We ran r2SCAN+rVV10 on the (101̄4) facet of rhombohedral GST-124 (outermost layer half a layer of Ge, subsurface Te) and found that its tensile surface stress τ averaged over in-plane directions is -0.1 N/m.

When the (001) facet of Ga₄Pt₄La₃ in Immm (outermost layer half a layer of LaPt₂, subsurface La) is calculated with r²SCAN, the tensile surface stress τ averaged over in-plane directions is 1.6 N/m.

We ran r²SCAN on the (101̄2) facet of CuDySi in P6₃/mmc (outermost layer CuSi, subsurface 2 Dy) and found that its tensile surface stress τ averaged over in-plane directions is 1.6 N/m.

When the (0001) surface of beta-MoSi2 in P6222 (ending in MoSi2 over MoSi2) is calculated with r²SCAN, the tensile surface stress τ averaged over in-plane directions is 2.0 N/m.

We ran r²SCAN on the (101̄0) facet of NiAs-type SnIr (outermost layer Sn, subsurface 2 Ir) and found that its tensile surface stress τ averaged over in-plane directions is 0.1 N/m.

When the (001) surface of stannite Cu2CdSnSe4 in I-42m (ending in half a plane of Cu over 2 Se) is calculated with r²SCAN, the tensile surface stress τ averaged over in-plane directions is 0.1 N/m.

When the (101) facet of Cu₂AgPSe₄ in I4̄2m (outermost layer half a layer of Ag, subsurface Se) is calculated with r²SCAN, the tensile surface stress τ averaged over in-plane directions is -0.6 N/m.

When the (001) surface of Ba3Ag4Bi4 in Immm (ending in half a plane of BaBi2 over Ba) is calculated with r2SCAN+rVV10, the tensile surface stress τ averaged over in-plane directions is 0.8 N/m.

We ran r²SCAN on the (103) facet of Mn₂HoGe₂ in I4/mmm (outermost layer Mn, subsurface Ge) and found that its tensile surface stress τ averaged over in-plane directions is 1.2 N/m.

We ran r²SCAN on the (110) facet of CdCu₂Gd₂ in P4/mbm (outermost layer half a layer of Cd, subsurface Gd) and found that its tensile surface stress τ averaged over in-plane directions is 0.5 N/m.

We ran r2SCAN+rVV10 on the (110) surface of PbYb2S4 in Pnma (ending in half a plane of S over YbS, YbS, Pb2S2, YbS, YbS and 2 S) and found that its tensile surface stress τ averaged over in-plane directions is 0.6 N/m.

We ran r2SCAN+rVV10 on the (010) facet of Hg₄TeS₃ in Pmn2₁ (outermost layer Hg₂S₂, subsurface Hg) and found that its tensile surface stress τ averaged over in-plane directions is -0.1 N/m.

When the (110) facet of antifluorite dimagnesium germanide (outermost layer half a layer of Mg₂Ge, subsurface Mg₂Ge) is calculated with r²SCAN, the tensile surface stress τ averaged over in-plane directions is 0.4 N/m.

When the (010) facet of CuCsS₄ in P2₁2₁2₁ (outermost layer S, subsurface CuS) is calculated with r2SCAN+rVV10, the tensile surface stress τ averaged over in-plane directions is 0.0 N/m.

When the (101̄) facet of double perovskite ReCaSr₂O₆ (outermost layer O, subsurface O and O) is calculated with r²SCAN, the tensile surface stress τ averaged over in-plane directions is -0.7 N/m.

When the (01-111) surface of β-As2Te3 in R-3m (ending in Te over As) is calculated with r2SCAN+rVV10, the tensile surface stress τ averaged over in-plane directions is 0.2 N/m.

We ran r²SCAN on the (112) facet of ytterbium nickel borocarbide in I4/mmm (outermost layer B, subsurface YbNi₂C) and found that its tensile surface stress τ averaged over in-plane directions is 1.4 N/m.

We ran r²SCAN on the (103) facet of Zn₂CaSi₂ in I4/mmm (outermost layer Zn, subsurface Si) and found that its tensile surface stress τ averaged over in-plane directions is 2.4 N/m.

We ran r²SCAN on the (0001) facet of sodium lutetium sulfide in R3̄m (outermost layer half a layer of Na, subsurface S) and found that its tensile surface stress τ averaged over in-plane directions is -0.5 N/m.

When the (001) facet of Ruddlesden–Popper FeSr₂O₃F (outermost layer F, subsurface Sr) is calculated with r2SCAN+U, the tensile surface stress τ averaged over in-plane directions is 1.1 N/m.

When the (21-34) surface of Sc6AsO12 in R-3 (ending in ScO3 over Sc4AsO6) is calculated with r²SCAN, the tensile surface stress τ averaged over in-plane directions is 0.7 N/m.

We ran r²SCAN on the (101) surface of BaRh2Ge2 in I4/mmm (ending in half a plane of Ba over Rh) and found that its tensile surface stress τ averaged over in-plane directions is 0.5 N/m.

We ran r²SCAN on the (112) facet of Fe₁₀Si in C2/m (outermost layer Fe₁₀Si, subsurface Fe₁₀Si) and found that its tensile surface stress τ averaged over in-plane directions is 1.6 N/m.

When the (100) facet of calcium magnesium silicide in Pnma (outermost layer Ca, subsurface Mg) is calculated with r²SCAN, the tensile surface stress τ averaged over in-plane directions is 0.7 N/m.